Q: What does MACE-MPA-0 (machine-learned potential) give for AcZnAsO (P4/nmm)?
A: The C44 is 31.47 GPa, the Poisson's ratio ν<sub>H</sub> in the Hill approximation is 0.285, the longitudinal wave velocity of the polycrystalline aggregate is 3.880 km s⁻¹, the transverse wave speed c<sub>T</sub> in a polycrystalline solid is 2.128 km s⁻¹ and the Debye temperature (elastic) is 259.4 K.

Task: estimate the SevenNet-0 (machine-learned potential) result for Mo<sub>6</sub>Nb<sub>2</sub>Ti (P-31m).
Answer: C44 35.16 GPa, largest normal-mode wavenumber at the simulation cell's Brillouin-zone center 234.3 cm^-1, Poisson's ratio ν<sub>H</sub> in the Hill approximation 0.418, longitudinal wave velocity of the polycrystalline aggregate 5.570 km s⁻¹, transverse wave speed c<sub>T</sub> in a polycrystalline solid 2.088 km s⁻¹ and Debye temperature (elastic) 277.4 K

Q: What does PET-OMat-S (machine-learned potential) give for GaRh<sub>2</sub>Ta (P4/mmm)?
A: The C44 is 102.2 GPa, the Poisson's ratio ν<sub>H</sub> in the Hill approximation is 0.312, the longitudinal wave velocity of the polycrystalline aggregate is 5.082 km s⁻¹, the transverse wave speed c<sub>T</sub> in a polycrystalline solid is 2.654 km s⁻¹ and the Debye temperature (elastic) is 359.1 K.

Q: What does EAM (force field) give for Cu<sub>3</sub>NiCo (Cm)?
A: The C44 is 53.49 GPa, the Poisson's ratio ν<sub>H</sub> in the Hill approximation is 0.297, the longitudinal wave velocity of the polycrystalline aggregate is 4.954 km s⁻¹, the transverse wave speed c<sub>T</sub> in a polycrystalline solid is 2.662 km s⁻¹ and the Debye temperature (elastic) is 392.2 K.

Q: What does PBEsol give for CuNiHfMg (F-43m)?
A: The C44 is 66.63 GPa, the Poisson's ratio ν<sub>H</sub> in the Hill approximation is 0.316, the longitudinal wave velocity of the polycrystalline aggregate is 4.677 km s⁻¹, the transverse wave speed c<sub>T</sub> in a polycrystalline solid is 2.426 km s⁻¹ and the Debye temperature (elastic) is 328.4 K.

Q: What does PET-MAD-S 1.6 (machine-learned potential) give for Pd<sub>2</sub>Zr<sub>3</sub>Hf (P4mm)?
A: The C44 is 59.27 GPa, the Poisson's ratio ν<sub>H</sub> in the Hill approximation is 0.356, the longitudinal wave velocity of the polycrystalline aggregate is 3.993 km s⁻¹, the transverse wave speed c<sub>T</sub> in a polycrystalline solid is 1.886 km s⁻¹ and the Debye temperature (elastic) is 233.0 K.

Task: estimate the PET-OMat-S (machine-learned potential) result for Ni<sub>3</sub>CoFe (P3m1).
Answer: C44 58.70 GPa and Poisson's ratio ν<sub>H</sub> in the Hill approximation 0.295

Q: What does EAM (force field) give for Cu<sub>2</sub>AgNi (R3m)?
A: The C44 is 30.72 GPa, the Poisson's ratio ν<sub>H</sub> in the Hill approximation is 0.379, the longitudinal wave velocity of the polycrystalline aggregate is 4.164 km s⁻¹, the transverse wave speed c<sub>T</sub> in a polycrystalline solid is 1.837 km s⁻¹ and the Debye temperature (elastic) is 260.5 K.